First-principles data

crystal  symmetry  theory  polycrystalline transverse sound velocity [km/s]  Debye temperature from elastic constants [K]
HfGe2SiO8  Immm, no. 71  PBEsol  4.198  649.8
Y4Se3STe2  C2, no. 5  PET-OMAD-S (machine-learned potential)  2.199  233.5
ScTi7As8  Cm, no. 8  PET-MAD-S 1.6 (machine-learned potential)  3.568  451.0
Pt4Al5In  Cm, no. 8  PET-OMat-S (machine-learned potential)  2.482  321.3
Sc4CoRh5Sn4  Pm, no. 6  PET-OMat-S (machine-learned potential)  2.757  347.8
Ir3Co2  R-3m  PBEsol  3.284  464.0
Ba6Se4S  C2/m, no. 12  PET-OMAD-S (machine-learned potential)  2.047  202.8
Fe4GaAl5  P4/mmm, no. 123  PBEsol  3.853  553.3
Ta2Re2W3  Cm  PET-OMAD-S (machine-learned potential)  2.378  316.0
Hf3Ti5Zn2  Amm2  PET-MAD-S 1.6 (machine-learned potential)  1.925  245.2
Ti4Co16Cu3Ni  P-43m, no. 215  PET-OMat-S (machine-learned potential)  3.014  437.9
CoNi3Pt4  P1, no. 1  EAM (force field)  1.831  264.1
Cu12AlGe3  Im-3m, no. 229  PET-OMAD-S (machine-learned potential)  2.108  307.4
In6PAs5  Cm, no. 8  GFN1-xTB (tight binding)  1.566  173.9
YScGa6Al4N12  C2  MACE-MPA-0 (machine-learned potential)  3.972  576.6
In6Ga6As11P  Amm2, no. 38  HSE06  2.356  262.0